Compound & Space group & System & Theory & Result & lab value \\
\hline
boron monoarsenide (BAs) & #136 & - & DFT-r2SCAN & computed band-gap energy 0.89 eV & BAs (zincblende, F-43m): band gap 1.82 eV \\
Ni₂Cu₄Ga₆Al₃ & #123 & (111)-oriented surface, no spin & DFT-r2SCAN & surface energy 1.19 J/m² & - \\